{"formula": "low quartz (SiO2)", "case": "Al–K defect pair (Al_Si–K_i), charge 0, atom: O with 1 Si at 1.58 Å, 1 Al at 1.76 Å and 1 K at 2.38 Å, 1.8 Å from the defect", "xc": "r2SCAN ΔSCF", "remark": "such values missed their lab check", "ΔEB(O 1s) relative to the perfect crystal [eV]": -1.18, "initial-state O 1s binding-energy shift with respect to the pristine crystal [eV]": -1.03, "ΔEB(O 1s) due to final-state effects (vs. the pristine host) [eV]": -0.15}
{"formula": "amorphous Ga-Zn oxide (Ga:Zn = 1:2)", "case": "Zn atom (with a share of the trapped electrons; neighbours O at 1.92, 2.03 and 2.25 Å; nearest metal Ga at 2.37 Å; 2.36 Å from the defect) at interstitial H (charge -1; as a hydroxyl; nearest metals Zn at 2.3 Å, Zn at 2.4 Å, Zn at 2.4 Å, Zn at 2.7 Å and Ga at 2.9 Å)", "xc": "LAK ΔSCF on r2SCAN geometries", "remark": "not checked against measurements; a learned potential made the glass; it may ionize in a larger cell; metals trap two of the electrons, and in HSE06 such forms are almost never as stable as charge +1; includes a lasting rearrangement of the glass; without the cell's charged background, about 0.2 eV higher per unit of positive charge", "Zn 2p binding energy relative to the average for zinc in the defect-free film [eV]": -0.21}
{"formula": "SiHI2 on Br-covered, Si-terminated TiSi2(111) (C54 phase, Br coverage 8.8 nm⁻²)", "case": "1.36 nm² cell", "xc": "rev-vdW-DF2", "remark": "the surface itself rearranges; the layer rearranges into a lower form than its reference; an adsorbed state may be short-lived; the layer has a lower arrangement that the search missed; the search may have missed a lower arrangement of the layer; may include a further rebuilding of the surface; the layer is metastable", "shortest adsorbate-surface Si-Si bond length [Å]": 2.44, "longest intra-adsorbate I-Si bond length [Å]": 2.49, "intra-adsorbate Si–H bond length [Å]": 1.49}
{"formula": "amorphous indium-zinc oxide (1:1 In:Zn)", "case": "O atom (bonded to 2 In and 2 Zn; 3.25 Å from the defect) at an O vacancy (charge +2; the missing O was bonded to 2 In and 2 Zn; nearest metals In at 2.1 Å, In at 2.2 Å, Zn at 2.4 Å, Zn at 2.7 Å and Zn at 3.3 Å)", "xc": "DFT (r2SCAN)", "remark": "not checked against measurements; a learned potential made the glass; without the cell's charged background, about 0.2 eV higher per unit of positive charge; with the core hole its sign may differ", "initial-state O 1s binding energy relative to the average for oxygen in the defect-free film [eV]": 0.04, "initial-state O 1s core-level shift (CLS) from the same atom's binding energy in the pristine structure [eV]": 0.24}